Simulation summary

crystal & symmetry & system & method & remark & result \\
\hline
RhAl (rhodium aluminide) & Pm-3m, cubic & Nb-for-Al substitution, rich limits set by the pure elements or spontaneous vacancies, ignoring other compounds & PBEsol on r²SCAN geometries & not checked against measurements & solution energy (Rh-rich, Nb from bulk Nb) -0.03 eV; solution energy (Al-rich, Nb from bulk Nb) 1.91 eV \\
Ru (ruthenium) & P6₃/mmc, hexagonal & randomly distributed Ta_Ru substitutional defects, 6.2 per 100 lattice sites & DFT-PBEsol & - & root-mean-square displacement of the atoms from their lattice sites 0.04 Å; largest principal strain against the perfect crystal at equal volume (in any cell, uncertain by up to 2 points) 0.2 % \\
transition state in the aqueous oxidation of the Ge-H bond of GeH3-H by peracetic acid with HF & - & 3 further explicit waters, etchant at 1 mol/L, its parts already together, one-step oxidation; at this point: Ge-O forms, H-O forms, Ge-H breaks, O-O breaks and H transfer & B3LYP-D4/C-PCM & - & Ge-H distance (bond to the leaving group) 1.640 Å; magnitude of the imaginary frequency 811 cm-1; Ge-O distance (forming bond) 2.992 Å; angle between the forming bond and the bond to the leaving group 7 degrees \\
reaction Mo(N(CH3)2)4(g) + 17/6 AlH3(N(CH3)3)(g) → Mo(s) + 17/6 AlH2(N(CH3)2)(g) + 17/6 N(CH3)3(g) + HN(CH3)2(g) + 3/4 H2(g) + 1/12 N2(g) + 1/3 CH4(g) & - & - & r²SCAN+rVV10//rev-vdW-DF2 & this method missed its lab check, putting depositions too far uphill & electronic reaction energy -0.08 eV; reaction free energy with each gas at 1 bar (200 °C) -3.01 eV; reaction free energy with each gas at 1 bar (300 °C) -3.59 eV; reaction free energy with each gas at 1 bar (400 °C) -4.16 eV \\
NiSi₂ (nickel disilicide) & Fm-3m, cubic & V impurity, rich limits set by the pure elements or spontaneous vacancies, ignoring other compounds & DFT-r2SCAN & not checked against measurements; this route is in doubt & equilibrium activation energy of diffusion as an interstitial, from its most stable site (Ni-rich) 5.54 eV; equilibrium activation energy of diffusion as an interstitial, from its most stable site (Si-rich) 5.54 eV \\
reaction Ti(N(CH3)2)Cl* → TiCl* + N(CH3)2* on Si/Ti-terminated Ti5Si3(0001) & - & - & r²SCAN+rVV10//rev-vdW-DF2 & the same calculation in rev-vdW-DF2 missed its lab check; run without spin, with rev-vdW-DF2's change with spin added; the program warned about an electronic state & activation barrier from the adsorbed reactant 0.60 eV \\
Ne/1H-MoSe₂ (one Ne atom, free-standing monolayer, one top-side V_Se) & - & in its physisorption well on the upper side & HSE06-D3(BJ) on r²SCAN+rVV10 geometries & - & computed gap between the filled and empty levels at Γ (in a periodic sheet of 80 atoms) 1.59 eV \\
baddeleyite-type hafnium oxide & - & pair made of a Ba-for-Hf substitution and a vacant O site, in its lowest form at each charge & DD-r²SCAN & the supercell may bias an open shell's anisotropy; not checked against measurements & slope of the formation energy with tensile biaxial strain in the (001) plane (charge -1, Fermi level at the valence band top) -275 meV/%; slope of the formation energy with tensile strain under uniaxial stress along [100] (charge -1, Fermi level at the valence band top) -79 meV/% \\
polar orthorhombic (Pca21) Hf₀.₇₅Zr₀.₂₅O₂ with Ga on 6.25% of the cation sites and compensating vacancies on 1.56% of the O sites & - & stress-free, one quasi-random Hf23Zr7Ga2O63 cell, lowest unconstrained path found for polarization reversal in 32 formula units & DFT (LDA) & not checked against measurements; the saddle is unconfirmed & switching barrier 25.3 meV per formula unit \\
a-SiC:H with 42 at.% H (modeled as Si₄₀C₄₄H₆₀) & - & reaction Si-CH3 + CH3OH → Si-OCH3 + CH4 of one molecule with one Si-CH3 bond, at one 1.88 Å bond picked as typical, with the attacked Si bonded to 4 C, and the leaving C to 3 H and 1 Si at angles of 106°, 108° and 120° to the bond & r²SCAN on r²SCAN+rVV10 geometries & barely checked against measurements; the glass is a bond-switching model; probably about 0.2 eV too low, to judge by coupled cluster on molecules & transition-state energy (relative to the free gas and the empty glass) 2.71 eV; activation barrier (from the molecule's lowest state beside the bond) 1.94 eV \\
O_i near the SiO₂/Al₀.₂₅Ga₀.₇₅N interface, both polar faces of Al₀.₂₅Ga₀.₇₅N & - & 2.4 Å into the Al0.25Ga0.75N from interface 2, the N face, (000-1), of Al0.25Ga0.75N against SiO2, bonded to 2 Al + 2 Ga at charge +2, bonded to 2 Al + 1 Ga at charge -2, Fermi level at the VBM of Al0.25Ga0.75N, against O2 molecules & DFT-r2SCAN & one site in one model; includes a wider rearrangement of the stack; the defect moves or rebonds away from this site; its depth differs with its charge; not checked against measurements & formation energy (charge +1) -0.51 eV \\
the gas-phase protolysis SiF2I2 + HI → SiFI3 + HF & - & - & ωB97X-D3(BJ) & - & activation entropy at 298 K and 1 bar (from separated reactants, singlet path) -151.7 J/(mol K); zero-point contribution to the activation enthalpy (from separated reactants, singlet path) 4.6 kJ/mol \\